HfO2 (polar orthorhombic Pca2₁) doped with Mg on 3.12% of the cation sublattice and charge-balanced by vacancies on 1.56% of O sites, (111) film, in-plane biaxial strain -3%, a single quasi-random Hf31MgO63 configuration; r²SCAN+rVV10; Z*(Mg), mean 2.25 e; Z*(Hf), mean 5.17 e; Z*(O), mean -2.58 e